Calculated properties

hexagonal Ga2 Zr1 [#191] | HSE06 (remark: doubtful) | mean Fermi speed 5.600 10⁵ m/s
tetragonal Li1 Mg2 Ni1 [#123], on the lattice of Mg2PdNi | r2SCAN (remark: doubtful) | mean Fermi speed 6.387 10⁵ m/s